Simulation summary

Formula & Symmetry & Case & Method & Remark & Result \\
\hline
Sc4TiVNi6 & C2/m & at 5 GPa & BEEF-vdW & - & atomic volume 15 Å³ per atom \\
tetragonal K2PBr5 & #107 & - & DFT (PBEsol) & without LO-TO splitting & highest-frequency Γ mode without LO–TO splitting 383 cm⁻¹ \\